DFT results

| Compound | Theory | Remark | Result |
|---|---|---|---|
| crystalline Cr on amorphous ZrO2 with 4.5 O/nm² between them | r2SCAN | a learned potential made the glass; this method failed its lab check | effective work function 3.936 eV |
| largely disordered Hf₃Rh/a-ZrO₂, interfacial oxygen 7 nm⁻² | r2SCAN | a learned potential made the glass; this method failed its lab check | effective work function 3.456 eV |
| crystalline HfNbC₂/a-HfO₂, interfacial oxygen 4.5 nm⁻² | r2SCAN | a learned potential made the glass; this method failed its lab check | effective work function 3.661 eV |
| crystalline W/a-HfO₂, interfacial oxygen 7 nm⁻² | r2SCAN | a learned potential made the glass; this method failed its lab check | effective work function 4.065 eV |
| crystalline Ir3V on amorphous HfSiO4 with 7 O/nm² between them | r2SCAN | a learned potential made the glass; this method failed its lab check | effective work function 6.095 eV |
| Ta₃Ag/a-HfO₂ | r2SCAN | a learned potential made the glass; this method failed a lab check: effective work function on HfO₂ | effective work function 3.732 eV |
| largely disordered HfNi on amorphous HfO2 with 7 O/nm² between them | r2SCAN | a learned potential made the glass; this method failed its lab check | effective work function 3.729 eV |
| Hf3Ir on amorphous SiO2 | r2SCAN | a learned potential made the glass | effective work function 3.636 eV; work function of the parted electrode 3.434 eV; unrelaxed work of separation 2.952 J/m² |
| crystalline Hf₃WC₄/a-HfSiO₄ | r2SCAN | a learned potential made the glass; this method failed its lab check | effective work function 4.253 eV |
| Nb₃Pb/a-Al₂O₃ | r2SCAN | a learned potential made the glass; this method failed a lab check: effective work function on HfO₂ | effective work function 4.151 eV |
| crystalline Ti₃Hf/a-Al₂O₃, interfacial oxygen 7 nm⁻² | r2SCAN | a learned potential made the glass; this method failed its lab check | effective work function 3.459 eV |
| PtSn on amorphous SiO2 | r2SCAN | a learned potential made the glass | effective work function 4.470 eV; work function of the parted electrode 4.380 eV; unrelaxed work of separation 0.101 J/m² |
| Nb₃Be/a-SiO₂ | r2SCAN | a learned potential made the glass | effective work function 4.109 eV; work function of the parted electrode 3.862 eV |
| W₃Hf/a-Al₂O₃ | r2SCAN | a learned potential made the glass; this method failed a lab check: effective work function on HfO₂ | effective work function 3.778 eV |
| Al3Ta on amorphous HfO2 | r2SCAN | a learned potential made the glass; this method failed a lab check: effective work function on HfO₂ | effective work function 3.571 eV |
| largely disordered Be3Nb on amorphous HfO2 with 2 O/nm² between them | r2SCAN | a learned potential made the glass; this method failed its lab check | effective work function 3.854 eV |
| crystalline HfN on amorphous HfSiO4 with 2 O/nm² between them | r2SCAN | a learned potential made the glass; this method failed its lab check | effective work function 4.252 eV |
| crystalline MoTaN₂/a-Al₂O₃ | r2SCAN | a learned potential made the glass; this method failed its lab check | effective work function 5.122 eV |
| Mo₃Zn/a-ZrO₂ | r2SCAN | a learned potential made the glass; this method failed a lab check: effective work function on HfO₂ | effective work function 3.998 eV |
| largely disordered HfNi/a-Al₂O₃, interfacial oxygen 2 nm⁻² | r2SCAN | a learned potential made the glass; this method failed its lab check | effective work function 3.666 eV |
| crystalline Zr₃Pb/a-ZrO₂ | r2SCAN | a learned potential made the glass; this method failed its lab check | effective work function 3.615 eV |
| largely disordered AlPd on amorphous ZrO2 with 7 O/nm² between them | r2SCAN | a learned potential made the glass; this method failed its lab check | effective work function 4.110 eV |
| crystalline AuNb/a-Al₂O₃, interfacial oxygen 4.5 nm⁻² | r2SCAN | a learned potential made the glass; this method failed its lab check | effective work function 4.631 eV |
| crystalline Nb₃TaC₄/a-HfSiO₄, interfacial oxygen 7 nm⁻² | r2SCAN | a learned potential made the glass; this method failed its lab check | effective work function 4.569 eV |
| Ga₃Mg/a-SiO₂ | r2SCAN | a learned potential made the glass | effective work function 3.649 eV; work function of the parted electrode 3.618 eV; unrelaxed work of separation 0.903 J/m² |
| crystalline V₃NbN₄/a-ZrO₂ | r2SCAN | a learned potential made the glass; this method failed its lab check | effective work function 3.689 eV |
| crystalline MoVC₂/a-Al₂O₃, interfacial oxygen 4.5 nm⁻² | r2SCAN | a learned potential made the glass; this method failed its lab check | effective work function 4.382 eV |
| crystalline W₃Al/a-HfO₂ | r2SCAN | a learned potential made the glass; this method failed its lab check | effective work function 3.899 eV |
| crystalline Pt₃Ti/a-ZrO₂ | r2SCAN | a learned potential made the glass; this method failed its lab check | effective work function 4.380 eV |
| Sb₃Fe/a-SiO₂ | r2SCAN | a learned potential made the glass | effective work function 4.407 eV; work function of the parted electrode 4.404 eV; unrelaxed work of separation 0.038 J/m² |
| largely disordered Tl₃Ag/a-ZrO₂ | r2SCAN | a learned potential made the glass; this method failed its lab check | effective work function 3.899 eV |
| largely disordered CaZr on amorphous HfO2 | r2SCAN | a learned potential made the glass; this method failed its lab check | effective work function 3.296 eV |